compound & symmetry & case & method & remark & result \\
\hline
Sr₅BaSe₃Te₃ & Cm, No. 8 & - & GGA-PBEsol & - & hole eff. mass (directional harmonic avg.) 0.388 m_e; Hill shear modulus 23.93 GPa; VRH Young's modulus 59.63 GPa; frequency of the highest optical mode at Γ in the computed cell 151.3 cm⁻¹; mixing enthalpy with respect to R3̄m Ba₂SeTe and R3̄m Sr₂SeTe 6.565 meV per atom; VRH Poisson's ratio 0.246 \\
Pb₂MgS₂Se & Immm, No. 71 & - & r²SCAN & - & hole eff. mass (directional harmonic avg.) 0.254 m_e \\
TlPSSe₂ & Immm, No. 71 & - & GGA-PBEsol & doubtful & hole eff. mass (directional harmonic avg.) 0.647 m_e \\
InTlRb₂Br₄ & P2/m, No. 10 & - & mTASK & doubtful & hole eff. mass (directional harmonic avg.) 3.046 m_e \\
VLiSe₃ & Cm, No. 8 & - & PBEsol+U & - & hole eff. mass (directional harmonic avg.) 1.265 m_e \\
TlRb₂I₃ & Immm, No. 71 & - & GGA-PBEsol & doubtful & hole eff. mass (directional harmonic avg.) 0.978 m_e \\
ordered In₀.₂Ga₀.₆Al₀.₂As & Imm2, No. 44 & - & GGA-PBEsol & - & hole eff. mass (directional harmonic avg.) 0.082 m_e; Hill shear modulus 37.96 GPa; VRH Young's modulus 95.69 GPa; VRH Poisson's ratio 0.261; estimated Vickers hardness (empirical correlation) 5.731 GPa \\
GaInScLu₂N₅ & Imm2, No. 44 & - & GGA-PBEsol & - & hole eff. mass (directional harmonic avg.) 0.431 m_e; frequency of the highest optical mode at Γ in the computed cell 621.7 cm⁻¹ \\
Sr4Sn2TeSe5 & C2/m & - & GGA-PBEsol & - & hole eff. mass (directional harmonic avg.) 0.385 m_e \\
LaRb₂CsI₆ & R3, No. 146 & - & GGA-PBEsol & doubtful & hole eff. mass (directional harmonic avg.) 5.704 m_e \\
AuLu₃O₆ & P1̄, No. 2 & - & r²SCAN & doubtful & hole eff. mass (directional harmonic avg.) 1.599 m_e \\
Li2CuAs & F-43m & - & r2SCAN+D4 & - & hole eff. mass (directional harmonic avg.) 0.185 m_e \\
Ba₃Se₂Te & P3̄m1, No. 164 & - & N12 & - & hole eff. mass (directional harmonic avg.) 0.526 m_e; Hill shear modulus 19.90 GPa; VRH Young's modulus 50.05 GPa; elastic stiffness coefficient c11 59.07 GPa; elastic stiffness coefficient c12 19.08 GPa \\
In₂Ca₂SrAs₄ & C2/m, No. 12 & - & GGA-PBEsol & doubtful: the gap is so narrow that the bands may be inverted & hole eff. mass (directional harmonic avg.) 0.205 m_e \\
VY₂PO₈ & I4̄m2, No. 119 & - & GGA-PBEsol & doubtful & hole eff. mass (directional harmonic avg.) 4.384 m_e \\
ordered Ba₀.₂₅Sr₀.₂₅Ca₀.₅I₂ & Immm, No. 71 & - & r²SCAN & - & hole eff. mass (directional harmonic avg.) 1.517 m_e; frequency of the highest optical mode at Γ in the computed cell 179.6 cm⁻¹; mixing enthalpy with respect to Cmmm SrCaI₄ and Cmmm BaCaI₄ 1.816 meV per atom \\
BaSeI & Immm, No. 71 & - & rVV10 & doubtful & hole eff. mass (directional harmonic avg.) 1.942 m_e \\
Cd₂PbSrO₂S₂ & P3m1, No. 156 & - & mBEEF & - & hole eff. mass (directional harmonic avg.) 3.659 m_e \\
AlCdPSe & R3m, No. 160 & - & mBJ & - & hole eff. mass (directional harmonic avg.) 0.459 m_e \\
Mg₂CaAsP & P3̄m1, No. 164 & (2,2) superlattice & GGA-PBEsol & - & hole eff. mass (directional harmonic avg.) 0.293 m_e; Hill shear modulus 40.57 GPa; VRH Young's modulus 98.29 GPa; elastic stiffness coefficient c11 114.3 GPa; elastic stiffness coefficient c12 38.28 GPa; elastic stiffness coefficient c13 29.01 GPa \\
Lu₄C₃ & I4̄3d, No. 220 & - & GGA-PBEsol & - & hole eff. mass (directional harmonic avg.) 0.113 m_e; Hill shear modulus 47.53 GPa; VRH Young's modulus 123.7 GPa; elastic stiffness coefficient c11 176.6 GPa; elastic stiffness coefficient c12 67.35 GPa \\
Ag3TeSe3Br & R3m & - & r²SCAN & - & hole eff. mass (directional harmonic avg.) 0.837 m_e \\
Zn₃Cd₂SnTe₆ & P3m1, No. 156 & - & mTASK & - & hole eff. mass (directional harmonic avg.) 0.654 m_e \\
GaAgFr₂F₆ & Fm3̄m, No. 225 & - & HSE03 & doubtful & hole eff. mass (directional harmonic avg.) 2.158 m_e \\